First-principles data

Calculations on the HfMoN6Ti4 (110) surface (C2/m, #12) (slab thickness = 8.6 Å) with r2SCAN yield an average distance from each atom to its closest neighbor of 2.025 angstrom, a geometric slab thickness excluding atomic radii of 7.679 angstrom and a shortest interatomic distance of 1.922 angstrom.

With rVV10, we obtain for a 2D form of Br2CY2 (R-3m, #166) (layer count 2) a cleaving energy of 0.3 J/m^2.

Calculations on LaN2OTa (Pbcm, #57) with HSE06 yield a mean atomic volume of 13 Å^3/atom.

Calculations on a 2D form of Nb2Se6Ti (C2/m, #12) (layer count 2) with r²SCAN+D3(BJ) yield a cleaving energy of 0.5 J/m^2.

Calculations on C5MoTi3V (Cm, #8) with LDA (remark: doubtful: it includes the strain energy of another functional's geometry) yield an enthalpy of mixing ΔH_mix from the C2/m end members Ti3V2C5 and Ti3Mo2C5 of -2.801 meV per atom.

With LDA, we obtain for the AlGa3La (100) surface (I4mm, #107) (slab thickness = 4.5 Å) (remark: doubtful: it includes the strain energy of another functional's geometry) a surface energy γ of 1.0 J/m^2.

With TM, we obtain for a neutral missing C atom (Va_C) (site 1 of 3) in monoclinic C5V6 (C2/m, #12) (33-atom cell, C-rich growth conditions) (remark: doubtful: it includes the strain energy of another functional's geometry) an E_f of 1.5 eV.

With r2SCAN, we obtain for the MoNi2Si2 (100) surface (P4/mbm, #127) (slab thickness = 6.7 Å) a work function Φ of 5.1 eV.

Calculations on a neutral Zr self-interstitial (Zr_i) in Pt2Si2Zr (P4/nmm, #129) (40-atom host supercell, chemical potentials taken from the elemental phases) with PBEsol yield an E_f of 3.5 eV.

Calculations on a (010) slab of ordered InP0.4Sb0.6 (thickness ≈ 9 Å, indices referred to the ordered cell, Ga substituted for the outermost In) with PBEsol yield a work function Φ of 4.6 eV.

Calculations on Mo2S3Te5W2 (P3m1, #156) with HSE06 yield a calculated HOMO-LUMO energy gap ΔE_HL of 0.022 eV.

Calculations on the (110) surface of MgAg8In2 (C2/m) (8.1 Å film) with r2SCAN yield a surface energy γ of 1.0 J/m^2.

With HSE12s, we obtain for a neutral Hg self-interstitial (Hg_i) in beta-Hg (calculated in a cell of 32 atoms) (remark: doubtful) a density of states N(E) averaged over approximately E_F ± 0.4 eV of 0.241 states/eV per atom.

With r²SCAN+SOC, we obtain for AlAs3In4N2 (Cm, #8) a density of states N(E) averaged over approximately E_F ± 0.4 eV of 0.102 states/eV per atom.

With LDA, we obtain for CrHO2 (Cc, #9) a maximum spin magnetic moment on a single atom of 2.657 μB.

Calculations on the MoTaW (100) surface (Fmm2, #42) (slab thickness = 7.9 Å) with r2SCAN yield an average distance from each atom to its closest neighbor of 2.616 angstrom, a geometric slab thickness excluding atomic radii of 6.389 angstrom and a shortest interatomic distance of 2.558 angstrom.